{"formula": "Mg2Cd3S3Te2", "sg": "R3m", "case": "(11-20) surface plane, 4.3 Å film", "xc": "SCAN+rVV10", "remark": "doubtful: it includes the strain energy of another functional's geometry", "γ_surf [J/m^2]": 0.37}
{"formula": "ordered Mg0.5Zn0.5O", "sg": "Pmmn", "xc": "PBEsol", "cell volume per atom [A^3/atom]": 9.5}
{"formula": "Ir3Zn", "sg": "I4/mmm", "case": "(100) surface plane, 3.8 Å film", "xc": "PET-OMAD-S (machine-learned potential)", "γ_surf [J/m^2]": 2.47}
{"formula": "MoGe5N8", "sg": "Pmma", "case": "close pair", "xc": "HSE06", "remark": "doubtful: the moment doesn't fit the electron count, so bands are partly filled on this k-mesh", "computed highest occupied to lowest unoccupied eigenvalue gap [eV]": 0.000, "net spin magnetization integrated over the cell [μB]": 1, "largest on-site spin moment [μB]": 0.449}